Calculated properties

DFT-PBEsol gives orthorhombic WP a density of electronic states g(E) within roughly 0.2 eV on either side of the Fermi level of 0.403 states/eV per atom.
MS0 predicts that Lu2GeBr2 [P-3m1] (remark: doubtful: it includes the strain energy of another functional's geometry) has an E_f of -1.46 eV per atom.
PET-OMat-S (machine-learned potential) gives cubic PbSn₃Te₄ [Pm3̄m] (under 1.5 GPa pressure) a volume per atom of 32.4 Å³/atom.
SevenNet-0 (machine-learned potential) gives rhombohedral CrB₂ [R3̄m] (-2.4% equibiaxial strain in (101̄0)) an elastic strain energy of 11.21 meV/atom and a mean in-plane stress (negative in compression) of -9.820 GPa.
DFT (LDA) predicts that rhombohedral ZnNaSeH [R3̄m] has an E_f of -0.63 eV per atom.
DFT-PBEsol gives tetragonal Ni₃Pt₂Fe₃Mn₂ [P4/mmm] (remark: not the ground state) a volume per atom of 12.2 Å³/atom.
PET-OMat-S (machine-learned potential) predicts that trigonal Hg₂Pb₄S₅Se [P3m1] has a volume per atom of 33.5 Å³/atom.
DFT-PBEsol gives tetragonal Ni₂TaZn [P4/mmm] a K_0 of 194 GPa.
DFT (LDA) predicts that cubic BiAgSrBa [F4̄3m] has a threshold energy for strong absorption (10 per micrometer) of 0.525 eV, a 589 nm reflectivity of 52.99 %, an index of refraction at 589 nm of 3.964, an optical extinction coefficient at a wavelength of 589 nm of 3.015, an index of refraction at 193 nm of 0.949 and an optical extinction coefficient at a wavelength of 193 nm of 1.391.
AM05+U+SOC gives TiVO3 [Pm-3m] (remark: not the ground state) a net magnetization of 0.60 μ_B/atom.
revTPSS gives cubic Ni₂Sc₂O₇ [Fd3̄m] (remark: doubtful: it includes the strain energy of another functional's geometry) an E_f of -2.01 eV per atom.
DFT-r2SCAN gives orthorhombic GaInCu₄Zr₁₀ [Cmmm] a volume per atom of 19.3 Å³/atom.